Calculated properties

We ran DD-r2SCAN on S on N's site in beta-Si3N4 [P63/m] (in its lowest form at each charge) (remark: not checked against measurements) and found that its lowest of the three principal elastic dipole components, charge +1, Fermi level pinned to the VBM (positive = lattice dilation) is 10.3 eV, its intermediate principal value of the elastic dipole tensor (positive = expansive) for charge state +1, Fermi level at the VBM is 23.4 eV and its maximum principal elastic dipole, charge +1, EF − E_VBM = 0 (positive for expansion) is 23.4 eV.

We ran DD-r2SCAN on substitutional zinc on the germanium site in rutile germanium(IV) oxide [No. 136] (minimum-energy configuration at every charge state) (remark: the supercell may bias an open shell's anisotropy; not checked against measurements) and found that its algebraically smallest eigenvalue of Pij, the elastic dipole tensor, in the 0 charge state (positive if the crystal expands) is 8.5 eV, its intermediate eigenvalue of the elastic dipole tensor in charge state 0 (positive for lattice expansion) is 15.8 eV and its P1 in the 0 charge state (elastic dipole principal values ordered P1 ≥ P2 ≥ P3, positive for dilatation of the crystal) is 19.5 eV.

When substitutional scandium on the tantalum site in theta-tantalum(III) nitride [No. 187] is calculated with RPBE (remark: not checked against measurements), the lowest principal value of the force dipole tensor (positive when it dilates the crystal) is 0.0 eV, the middle principal value of the elastic dipole tensor Pij (positive = expands the crystal) is 3.8 eV and the highest principal component of the elastic dipole tensor, P_max (positive for expansion of the host) is 3.8 eV.

When the silver–vacancy complex (Ag_Co–V_Co) in hcp cobalt metal (minimum-energy geometry along the jump path) is calculated with RPBE (remark: a rival form or path lies close; this method missed its lab check), the lowest principal value of the force dipole tensor (positive when it dilates the crystal) is 2.1 eV, the middle principal value of the elastic dipole tensor Pij (positive = expands the crystal) is 4.5 eV and the highest principal component of the elastic dipole tensor, P_max (positive for expansion of the host) is 7.3 eV.